Compound; Symmetry; Theory; Result
Ge1 S7 Sb4; P3̄m1, trigonal; r2SCAN+SOC; "magnitude of the valence-band spin splitting 0.00 meV; spin-splitting coefficient αVB 0.00 eV Å; SOC-induced conduction-band spin splitting 0.00 meV; CB spin-splitting coefficient α 0.00 eV Å"
Cu2 Mg1 S4 Si1; I4̄2m, tetragonal; r2SCAN+SOC; "magnitude of the valence-band spin splitting 0.00 meV; spin-splitting coefficient αVB 0.09 eV Å; SOC-induced conduction-band spin splitting 0.00 meV"
O8 Pa1 Rb1 V2; P3̄m1, trigonal; r2SCAN+SOC; "magnitude of the valence-band spin splitting 0.00 meV; spin-splitting coefficient αVB 0.00 eV Å; SOC-induced conduction-band spin splitting 0.00 meV; CB spin-splitting coefficient α 0.00 eV Å"
Br1 La6 N3 S4; Pnma, orthorhombic; r2SCAN+SOC; "magnitude of the valence-band spin splitting 0.00 meV; spin-splitting coefficient αVB 0.00 eV Å; SOC-induced conduction-band spin splitting 0.00 meV; CB spin-splitting coefficient α 0.00 eV Å"